Within r2SCAN+rVV10, orthorhombic TaNaCs2Se4 [Fddd, No. 70] is found to have a D_calc of 4.36 g/cm3, a ΔE vs. competing phases of 27 meV atom⁻¹ and a cohesion energy of 4.03 eV atom⁻¹.

trigonal Sc15RbTe16 [P-3m1, No. 164] was studied in r2SCAN+rVV10, where its D_calc equals 5.51 g/cm3, its ΔE vs. competing phases equals 58 meV atom⁻¹, its cohesion energy equals 4.55 eV atom⁻¹ and its total density of states (TDOS) at EF equals 0.66 per eV per atom.

Ca4H5(NH)(NH2) [Cm] was studied in DFT (r2SCAN), where its D_calc equals 1.93 g/cm3, its ΔE vs. competing phases equals 53 meV atom⁻¹ and its cohesion energy equals 3.29 eV atom⁻¹.

Within DFT (r2SCAN), triclinic Sn3ZnAg7GdTe4Se8 [P1, No. 1] is found to have a D_calc of 5.91 g/cm3, a ΔE vs. competing phases of 72 meV atom⁻¹ and a cohesion energy of 3.12 eV atom⁻¹.

Within r2SCAN+rVV10, rhombohedral La7SbO12 [R-3, No. 148] is found to have a D_calc of 5.95 g/cm3, a ΔE vs. competing phases of 134 meV atom⁻¹ and a cohesion energy of 6.69 eV atom⁻¹.

Within DFT (r2SCAN), BiAlSiO5 [P21/c] is found to have a D_calc of 6.09 g/cm3, a ΔE vs. competing phases of 27 meV atom⁻¹ and a cohesion energy of 5.66 eV atom⁻¹.

triclinic Zr5Sc2GeS14 [P-1, No. 2] was studied in DFT (r2SCAN), where its D_calc equals 3.42 g/cm3, its ΔE vs. competing phases equals 27 meV atom⁻¹ and its cohesion energy equals 5.44 eV atom⁻¹.

Within r2SCAN+rVV10, hexagonal magnesium [P-6m2, No. 187] is found to have a D_calc of 1.71 g/cm3, a ΔE vs. competing phases of 77 meV atom⁻¹, a cohesion energy of 1.74 eV atom⁻¹ and a total density of states (TDOS) at EF of 0.38 per eV per atom. When Mg (P63/mmc) is measured, the density is 1730 kg/m³ (298 K) and the cohesive energy is 1.55 eV per atom (heat of sublimation).

Within DFT (r2SCAN), calciotantite (Ta4CaO11) is found to have a D_calc of 7.58 g/cm3, a ΔE vs. competing phases of -13 meV atom⁻¹ and a cohesion energy of 7.29 eV atom⁻¹. Experiment gives it a density of 7.6 g/cm³ (X-ray density).

orthorhombic CoHfSi [Pnma, No. 62] was studied in DFT (r2SCAN), where its D_calc equals 10.25 g/cm3, its ΔE vs. competing phases equals -50 meV atom⁻¹, its cohesion energy equals 6.06 eV atom⁻¹ and its total density of states (TDOS) at EF equals 0.40 per eV per atom.

Within DFT (r2SCAN), monoclinic AlInZnCdAs2S2 [P21, No. 4] is found to have a D_calc of 4.65 g/cm3, a ΔE vs. competing phases of 33 meV atom⁻¹ and a cohesion energy of 3.21 eV atom⁻¹.

kurnakovite (MgB3O3(OH)5·5H2O) was studied in r2SCAN+rVV10, where its D_calc equals 1.94 g/cm3, its ΔE vs. competing phases equals -3 meV atom⁻¹ and its cohesion energy equals 4.49 eV atom⁻¹. Experiment gives MgB3O3(OH)5·5H2O (P-1) a density of 1.855 g/cm³ (kurnakovite, calculated from X-ray cell).

Within r2SCAN+rVV10, GeAs2O7 [Pnn2] is found to have a D_calc of 4.37 g/cm3, a ΔE vs. competing phases of 61 meV atom⁻¹ and a cohesion energy of 4.41 eV atom⁻¹.

Within DFT (r2SCAN), KZnP [P63/mmc] is found to have a D_calc of 3.11 g/cm3, a ΔE vs. competing phases of -106 meV atom⁻¹ and a cohesion energy of 2.50 eV atom⁻¹.

Within DFT (r2SCAN), zinc-blende aluminum arsenide [F-43m, No. 216] is found to have a D_calc of 3.70 g/cm3 and a cohesion energy of 3.86 eV atom⁻¹. Experimentally, it has a density of 3.73 g/cm³ (300 K) and a cohesive energy of 179 kcal/mol (zincblende).

Within r2SCAN+rVV10, tetragonal Zr2O2SeS [P4/nmm, No. 129] is found to have a D_calc of 6.30 g/cm3, a ΔE vs. competing phases of 20 meV atom⁻¹ and a cohesion energy of 6.65 eV atom⁻¹.

tetragonal NbScN [P4/nmm, No. 129] was studied in DFT (r2SCAN), where its D_calc equals 6.05 g/cm3, its ΔE vs. competing phases equals 105 meV atom⁻¹, its cohesion energy equals 6.43 eV atom⁻¹ and its total density of states (TDOS) at EF equals 0.67 per eV per atom.

Within DFT (r2SCAN), hexagonal WZnN2 [P63mc, No. 186] is found to have a D_calc of 10.96 g/cm3, a ΔE vs. competing phases of 26 meV atom⁻¹ and a cohesion energy of 5.18 eV atom⁻¹.

trigonal Hf5ScLi13N12 [P31m, No. 157] was studied in DFT (r2SCAN), where its D_calc equals 6.65 g/cm3, its ΔE vs. competing phases equals 28 meV atom⁻¹ and its cohesion energy equals 4.94 eV atom⁻¹.

Within DFT (r2SCAN), tetragonal HgCu2SiSe4 [I-42m, No. 121] is found to have a D_calc of 6.19 g/cm3, a ΔE vs. competing phases of -4 meV atom⁻¹ and a cohesion energy of 3.23 eV atom⁻¹. As measured, HgCu2SiSe4 (wurtz-stannite, Pmn21) has a density of 6.248 g/cm³ (300 K, X-ray).

Within DFT (r2SCAN), orthorhombic Cu2GeO3 [Pma2, No. 28] is found to have a D_calc of 4.64 g/cm3, a ΔE vs. competing phases of 113 meV atom⁻¹ and a cohesion energy of 4.42 eV atom⁻¹.

Within DFT (r2SCAN), tetragonal In8RbAs7Te2 [P-4m2, No. 115] is found to have a D_calc of 5.37 g/cm3, a ΔE vs. competing phases of 12 meV atom⁻¹ and a cohesion energy of 2.96 eV atom⁻¹.

tetragonal Al2YLa9N5 [P4/mmm, No. 123] was studied in DFT (r2SCAN), where its D_calc equals 6.06 g/cm3, its cohesion energy equals 5.23 eV atom⁻¹ and its total density of states (TDOS) at EF equals 0.474 per eV per atom.

tetragonal AlAuPd2 [P4/mbm, No. 127] was studied in DFT (r2SCAN), where its D_calc equals 11.94 g/cm3, its ΔE vs. competing phases equals 34 meV atom⁻¹, its cohesion energy equals 4.40 eV atom⁻¹ and its total density of states (TDOS) at EF equals 0.17 per eV per atom.

Within DFT-PBEsol, hexagonal niobium nitride [P-62m, No. 189] is found to have a D_calc of 7.89 g/cm3, a ΔE vs. competing phases of 5 meV atom⁻¹ and a total density of states (TDOS) at EF of 0.15 per eV per atom. When NbN (phase not stated) is measured, the density is 8.4 g/cm³ (298 K).

tetragonal ZnCuLiGeS4 [I-4, No. 82] was studied in DFT (r2SCAN), where its D_calc equals 3.64 g/cm3, its ΔE vs. competing phases equals 0 meV atom⁻¹ and its cohesion energy equals 3.63 eV atom⁻¹.

Within DFT (r2SCAN), tetragonal YbSiN2 [I-42d, No. 122] is found to have a D_calc of 7.92 g/cm3, a ΔE vs. competing phases of 77 meV atom⁻¹ and a cohesion energy of 5.46 eV atom⁻¹.

Within DFT (r2SCAN), orthorhombic WNb2O8 [Pmmn, No. 59] is found to have a D_calc of 5.37 g/cm3, a ΔE vs. competing phases of 10 meV atom⁻¹ and a cohesion energy of 6.63 eV atom⁻¹.

Within DFT (r2SCAN), rhombohedral cadmium orthoborate [R-3c, No. 167] is found to have a D_calc of 6.06 g/cm3, a ΔE vs. competing phases of 55 meV atom⁻¹ and a cohesion energy of 4.83 eV atom⁻¹.

V2Mo2O11 [C2] was studied in r2SCAN+rVV10, where its D_calc equals 3.94 g/cm3, its ΔE vs. competing phases equals 28 meV atom⁻¹ and its cohesion energy equals 5.80 eV atom⁻¹.

Within DFT (r2SCAN), tetragonal Mn7MoAs2 [P4mm, No. 99] is found to have a D_calc of 7.44 g/cm3, a ΔE vs. competing phases of 105 meV atom⁻¹, a cohesion energy of 3.51 eV atom⁻¹ and a total density of states (TDOS) at EF of 0.60 per eV per atom.

Within r2SCAN+rVV10, triclinic Au2SiS3 [P-1, No. 2] is found to have a D_calc of 6.18 g/cm3, a ΔE vs. competing phases of 71 meV atom⁻¹ and a cohesion energy of 3.95 eV atom⁻¹.